Calculations on HgCd₂S₃ (mercury cadmium sulfide) [#36] (at 300 kelvin) with r2SCAN+rVV10 yield a cubic anharmonic force as a percentage of the harmonic force at classical thermal displacements of 25, a Γ_4ph as a percentage of Γ_total for heat-carrying phonons of 33 and a tunnelling contribution as a percentage of thermal conductivity of 10.
Calculations on Ta 4f core electrons in Cu₃Ta₇O₁₉ (copper tantalum oxide) [#176] (reference: tantalum, in space group 229) with r²SCAN yield an electron binding energy with the valence band edge Ev taken as zero of 25.33 eV, a XPS chemical shift of 3.73 eV, an initial-state CLS of 2.29 eV and a final-state contribution to the core-level shift of 1.44 eV.